Computed values

initially bare Mo(110), then modified (added F: 1.2 per nm²), recoil ejection of Mo from the surface, kick along the outward normal to the Mo atom, which has 10 Mo-Mo and 1 Mo-F bonds to the surface and lies 1.48 Å below the highest atom, 0.84 nm² cell at 0 K, one trajectory after a recoil of 8.21 eV
functional: r2SCAN molecular dynamics
F_restoring on Mo at t = 14.31 fs: 3.44 eV/Å
F_restoring on Mo at t = 26.78 fs: 2.76 eV/Å
F_restoring on Mo at t = 43.57 fs: 2.08 eV/Å
F_restoring on Mo at t = 62.48 fs: 2.06 eV/Å
F_restoring on Mo at t = 82.1 fs: 1.82 eV/Å
F_restoring on Mo at t = 108.25 fs: 1.35 eV/Å